{"formula": "Ir", "sg": "Fm-3m", "case": "cleavage through a sheet of Pt on Ir sites in the (111) plane, 3.91 Pt per nm² or 1 per 4 primitive cells of the plane, neutral cell, cut between atomic planes 2.22 Å apart", "xc": "r2SCAN+rVV10 on r2SCAN geometries", "remark": "not checked against measurements", "relaxed work of separation (both faces together) [J/m²]": 5.52}
{"formula": "cubic Cu", "sg": "#225", "case": "cleavage through a sheet of S on Cu sites in the (111) plane, 1 S per primitive in-plane unit cell (planar density 18.09 × 10¹⁴ cm⁻²), electrically neutral cell, fracture plane between layers originally 2.06 Å apart", "xc": "RPBE on rescaled r2SCAN geometries", "remark": "not checked against measurements", "relaxed work of separation (both faces together) [J/m²]": 0.382}
{"formula": "hexagonal CMo", "sg": "#187", "case": "cleavage on the (0001) plane, WC prototype, cleavage through the 1.41 Å interlayer gap, complementary Mo and C terminations", "xc": "r2SCAN+rVV10 on r2SCAN geometries", "remark": "not checked against measurements", "relaxed work of separation (both faces together, in the 1×1 cell) [J/m²]": 10.12, "rigid work of separation (both faces together, unrelaxed) [J/m²]": 12.35, "peak traction (in rigid separation, estimated at r2SCAN's peak opening) [GPa]": 89.9}
{"formula": "hexagonal AlN", "sg": "#186", "case": "cleavage on the (10-11) plane, wz, cut across an interplanar spacing of 0.39 Å, Al outermost on each side", "xc": "r2SCAN", "remark": "not checked against measurements; may depend on the slab's thickness", "relaxed work of separation (both faces together, in the 1×1 cell) [J/m²]": 6.90, "rigid work of separation (both faces together, unrelaxed) [J/m²]": 8.69, "rigid work of separation per broken bond [eV]": 3.17}
{"formula": "hexagonal B₂Zr", "sg": "#191", "case": "cleavage on the (10-11) plane, AlB₂-type structure, cleaved across a 1.45 Å interplanar gap, B-terminated on both faces", "xc": "RPBE on rescaled r2SCAN geometries", "remark": "not checked against measurements", "relaxed work of separation (both faces together, in the 1×1 cell) [J/m²]": 5.31, "rigid work of separation (both faces together, unrelaxed) [J/m²]": 5.71, "peak traction (in rigid separation, estimated at r2SCAN's peak opening) [GPa]": 44.9}
{"formula": "Si2N2O", "sg": "Cmc21", "case": "cleavage on the (110) plane, sinoite structure, axes c < b < a, cut between atomic planes 1.47 Å apart, with N outermost on both sides", "xc": "r2SCAN+rVV10 on r2SCAN geometries", "remark": "not checked against measurements", "relaxed work of separation (both faces together, in the 1×1 cell) [J/m²]": 4.34, "rigid work of separation (both faces together, unrelaxed) [J/m²]": 6.00, "peak traction (in rigid separation, estimated at r2SCAN's peak opening) [GPa]": 45.7}
{"formula": "cubic Rh", "sg": "#225", "case": "cleavage through a sheet of Cu on Rh sites in the (111) plane, 1 Cu per 4 primitive in-plane unit cells (planar density 4.0 × 10¹⁴ cm⁻²), electrically neutral cell, fracture plane between layers initially 2.19 Å apart", "xc": "r2SCAN", "remark": "not checked against measurements; r2SCAN probably overstates the clean faces' magnetism", "relaxed work of separation (both faces together) [J/m²]": 4.36}
{"formula": "tetragonal O₂Ti", "sg": "#136", "case": "cleavage on the (001) plane, tetragonal rutile structure, split between adjacent atomic planes spaced 1.48 Å apart, each face exposing both titanium and oxygen", "xc": "r2SCAN", "remark": "not checked against measurements; may depend on the slab's thickness", "relaxed work of separation (both faces together, in the 1×1 cell) [J/m²]": 3.23}
{"formula": "MoP", "sg": "P-6m2", "case": "cleavage on the (10-10) plane, WC-type structure, cut between atomic planes 1.87 Å apart, with P outermost on one side and Mo on the other, reconstructed in a cell of 6.36 × 6.47 Å", "xc": "RPBE on rescaled r2SCAN geometries", "remark": "not checked against measurements; may be of another magnetic state", "relaxed work of separation (both faces together, for the lowest structure found in r2SCAN) [J/m²]": 3.32}
{"formula": "trigonal Al₃Pd₂", "sg": "#164", "case": "cleavage on the (01-12) plane, D5₁₃, cleaved between planes 1.93 Å apart, Pd and Al outermost on both faces", "xc": "r2SCAN+rVV10 on r2SCAN geometries", "remark": "not checked against measurements; the indices depend on the axes' setting, which may be turned 180° about c from the usual one", "relaxed work of separation (both faces together, in the 1×1 cell) [J/m²]": 3.69, "rigid work of separation (both faces together, unrelaxed) [J/m²]": 3.81, "peak traction (in rigid separation, estimated at r2SCAN's peak opening) [GPa]": 23.2}
{"formula": "SiO2", "sg": "P3121", "case": "cleavage on the (10-10) plane, α-quartz structure, a corrugated cut whose sides interlock by 1.15 Å, with O outermost on both sides, reconstructed in a cell of 7.31 × 7.31 Å at 96°", "xc": "PBEsol on rescaled r2SCAN geometries", "remark": "not checked against measurements; the slab may have begun to change phase, so it may depend on the thickness; may depend on the slab's thickness", "relaxed work of separation (both faces together, for the lowest structure found in r2SCAN) [J/m²]": 1.58}
{"formula": "AlP", "sg": "F-43m", "case": "cleavage on the (100) plane, with a stepped cut in a cell of 5.47 × 5.47 Å", "xc": "HSE06 on r2SCAN geometries", "remark": "not checked against measurements; may depend on the slab's thickness", "relaxed work of separation (both faces together, for the lowest structure found in r2SCAN) [J/m²]": 2.92}
{"formula": "cubic PbSe", "sg": "#225", "case": "cleavage on the (110) plane, cleavage across an interplanar gap of 2.18 Å, exposing Pb and Se atoms on each side", "xc": "HSE06 on r2SCAN geometries", "remark": "not checked against measurements", "relaxed work of separation (both faces together, in the 1×1 cell) [J/m²]": 0.660}
{"formula": "hexagonal NTa", "sg": "#189", "case": "cleavage on the (10-10) plane, ε-phase structure, with a stepped cut in a cell of 2.91 × 10.40 Å", "xc": "r2SCAN+rVV10 on r2SCAN geometries", "remark": "not checked against measurements; r2SCAN probably overstates the clean faces' magnetism; may depend on the slab's thickness", "relaxed work of separation (both faces together, for the lowest structure found in r2SCAN) [J/m²]": 7.19}
{"formula": "hexagonal Ti", "sg": "#194", "case": "cleavage on the (10-11) plane, fracture between adjacent planes of atoms initially 1.86 Å apart", "xc": "r2SCAN+rVV10 on r2SCAN geometries", "remark": "not checked against measurements; in r2SCAN the structure is unstable, or nearly so, even before it's strained; r2SCAN probably overstates the clean faces' magnetism", "relaxed work of separation (both faces together, in the 1×1 cell) [J/m²]": 4.31, "rigid work of separation (both faces together, unrelaxed) [J/m²]": 4.53, "peak traction (in rigid separation, estimated at r2SCAN's peak opening) [GPa]": 19.8}
{"formula": "Bi", "sg": "R-3m", "case": "cleavage on the (10-11) plane, A7 structure, cut between atomic planes 2.01 Å apart", "xc": "r2SCAN+rVV10 on r2SCAN geometries", "remark": "not checked against measurements; may depend on the slab's thickness", "relaxed work of separation (both faces together, in the 1×1 cell) [J/m²]": 1.23}
{"formula": "tetragonal AlTi", "sg": "#123", "case": "cleavage on the (101) plane, Strukturbericht L10, cut through an interlayer gap of 1.42 Å, both terminating planes containing Ti and Al", "xc": "r2SCAN+rVV10 on r2SCAN geometries", "remark": "not checked against measurements; r2SCAN probably overstates the clean faces' magnetism", "relaxed work of separation (both faces together, in the 1×1 cell) [J/m²]": 4.58, "rigid work of separation (both faces together, unrelaxed) [J/m²]": 4.66, "peak traction (in rigid separation, estimated at r2SCAN's peak opening) [GPa]": 25.6}
{"formula": "cubic Mo", "sg": "#229", "case": "cleavage on the (210) plane, stepped fracture surface, lateral cell size 3.15 Å by 14.09 Å", "xc": "r2SCAN+rVV10 on r2SCAN geometries", "remark": "not checked against measurements; r2SCAN probably overstates the clean faces' magnetism", "relaxed work of separation (both faces together, for the lowest structure found in r2SCAN) [J/m²]": 7.36}
{"formula": "cubic AlCo", "sg": "#221", "case": "cleavage on the (111) plane, stepped fracture surface, lateral cell size 3.99 Å by 6.91 Å", "xc": "PBEsol on rescaled r2SCAN geometries", "remark": "not checked against measurements", "relaxed work of separation (both faces together, for the lowest structure found in r2SCAN) [J/m²]": 5.78}